compound  symmetry  system  theory  result
ordered PtGe0.125Si0.875  No. 8  +1% (010) biaxial strain, out-of-plane dimension fixed  PBE  mean nearest-neighbour (NN) spacing 2.456 Å; shortest Ge–neighbor distance in the first coordination shell 2.543 Å; first-shell Ge bond distance (max.) 2.962 Å
TaMnGe4  No. 12  +2.4% strain along [010], no Poisson relaxation  PBEsol  mean nearest-neighbour (NN) spacing 2.648 Å; shortest Mn–neighbor distance in the first coordination shell 2.623 Å; first-shell Mn bond distance (max.) 2.834 Å